Simulation summary

Crystal & Space group & Case & Theory & Remark & Theoretical min. direct gap [eV] \\
\hline
AgCuGa$_2$Se$_4$ & I$\bar{4}$ & (001) in-plane biaxial strain of +2% & PBE & doubtful: the gap is so narrow that the bands may be crossed or inverted & 0.085 \\
LiAuTe & Fddd & [010] axis strained uniaxially by -3% & PBE & - & 1.773 \\